DFT results

- Al2Si2Sr (11-20) (P-3m1), film 6.3 angstroms in thickness: DFT-r2SCAN (remark: doubtful: it includes the strain energy of another functional's geometry) surface energy 0.93 J/m2
- In2Zn (101) (I4/mcm), film 8.4 angstroms in thickness: DFT-PBE (remark: doubtful: it includes the strain energy of another functional's geometry) surface energy 0.40 J/m2
- Zr (Fm-3m), (111) surface, 10.3 Å film: DFT-r2SCAN work function 4.31 eV; vs measured: Zr (phase not stated): work function = 4.13 eV (Richardson plot, A = 330 A/cm2/K2, thermionic emission)
- Cl2MoP2W (P3m1), neutral V(P) (next to 3 Mo), 24-atom supercell: DFT (LDA) (remark: doubtful) net spin moment of the cell 0.001 μB, largest spin moment on one atom 0.000 μB